Computed values

formula  case  theory  remark  Ru 3d5/2 core-level binding energy relative to EF (calibrated against one experimental peak) [eV]  Ru 3d5/2 binding energy shift relative to the substrate peak [eV]
bare Ru(0001)  Ru atom (bonded to 5 C, and to 4 Ru of the surface) of intact adsorbed (benzene)(1,3-cyclohexadiene)ruthenium, coverage 0.99 per nm²  RPBE ΔSCF on r2SCAN+rVV10 geometries  its lab check passed, but had no case like this; partly dissociated, with a bond stretched by over 18%; less sure for a transition metal in a compound  279.78  -0.21